Calculated properties

AlTi₂C MAX phase | DFT (PBEsol) | density of states within about 0.2 eV of the Fermi level: 0.335 states/eV per atom
2H-niobium(IV) sulfide (No. 194), sheet, 4L | DFT (r2SCAN) | density of states within about 0.2 eV of the Fermi level: 0.837 states/eV per atom
L12 Ni3Fe (Pm-3m), (111) surface, 8.2 Å film | DFT (LDA) (remark: doubtful) | density of states within about 0.2 eV of the Fermi level: 0.933 states/eV per atom | spin polarisation near the Fermi level: -66.22 %
rock-salt hafnium(III) nitride(001) surface, 4.5 Å thick film | r2SCAN+SOC | density of states within about 0.2 eV of the Fermi level: 0.463 states/eV per atom
α-MoB2 (P6/mmm), (10-11) surface, 10.2 Å film | DFT (r2SCAN) | density of states within about 0.2 eV of the Fermi level: 0.346 states/eV per atom
WMo6 (C2/m), (001) surface, 15.7 Å film | DFT (r2SCAN) | density of states within about 0.2 eV of the Fermi level: 0.732 states/eV per atom
strontium aluminum germanide SrAlGe (No. 187), (112̄0) slab, 12.9 Å thick film | DFT (PBEsol) | density of states within about 0.2 eV of the Fermi level: 0.371 states/eV per atom
TaC (tantalum(IV) carbide), (001) film, around 11 angstroms thick, outermost tantalum swapped out for vanadium | DFT (r2SCAN) | density of states within about 0.2 eV of the Fermi level: 0.435 states/eV per atom